DFT results

1. HfSi4C4Sn (Cm), +3% biaxial strain in the (001) plane: GAM calculated band gap 0.00 eV
2. C2HgN2S2 (Cmce): evGW0@r²SCAN calculated band gap 3.44 eV
3. Cu$_{2}$Ag$_{2}$Co (I4/mmm, No. 139): HSE06 calculated band gap 0.00 eV
4. Al$_{2}$PtHf$_{6}$ (P-62m, No. 189), uniaxially strained by -0.8% along [1-100]: WC calculated band gap 0.00 eV
5. RaN2 (C2/c), +1.5% biaxial strain in the (010) plane, other dimensions held: PBEsol calculated band gap 0.00 eV
6. Ir$_{4}$SrP$_{3}$ (P4/mmm, No. 123): MS-PBEl calculated band gap 0.00 eV
7. C$_{16}$H$_{28}$CuN$_{2}$O$_{2}$ (C2/c, No. 15): HSE06+D3 calculated band gap 2.85 eV
8. UPd2Sn3 (P6/mmm): MS0 (remark: not the ground state) calculated band gap 0.00 eV
9. C$_{5}$H$_{4}$N$_{2}$O$_{2}$ (P2$_{1}$/m, No. 11): LDA calculated band gap 2.66 eV
10. TiWSr$_{2}$O$_{6}$ (C2/m, No. 12), uniaxial strain ∥ [100]: -2.4%, transverse dimensions constant: HSE06 calculated band gap 0.00 eV
11. CaSeO$_{3}$ (P2$_{1}$/c, No. 14): LAK calculated band gap 4.87 eV
12. MoNb$_{2}$Hf (Immm, No. 71), in the TiNb$_{2}$Mo lattice: r²SCAN-L calculated band gap 0.00 eV
13. Ru$_{4}$Co$_{5}$ (I4/mmm, No. 139): r²SCAN calculated band gap 0.00 eV
14. SnTi$_{2}$HfS$_{8}$ (P3m1, No. 156), at 1 GPa: r²SCAN+D3(BJ) calculated band gap 0.53 eV
15. Pt$_{14}$VNb (P-1, No. 2): HSE06 calculated band gap 0.00 eV
16. Al2CO (R-3m): r²SCAN calculated band gap 1.22 eV
17. Ni$_{2}$Y$_{7}$TeSe (Imm2, No. 44), uniaxially strained by +1% along [001]: HSE06 calculated band gap 0.00 eV
18. CrCdTlBr$_{6}$ (P312, No. 149): LDA calculated band gap 1.15 eV
19. B2 ScSb: AM05+SOC calculated band gap 0.00 eV
20. GaSeS (P1, No. 1): HISS calculated band gap 2.07 eV
21. BiS (C2/m, No. 12): N12 calculated band gap 0.00 eV
22. SrCrO2 (P4/mmm), +1% biaxial strain in the (100) plane: vdW-DF2 calculated band gap 0.16 eV
23. ScHf2NbC4 (P2/m): HSE06 calculated band gap 0.00 eV
24. CGe$_{13}$Si$_{2}$ (P3m1, No. 156), biaxial ε$_{∥}$ = +1%, (0001) plane: HSE06 calculated band gap 0.00 eV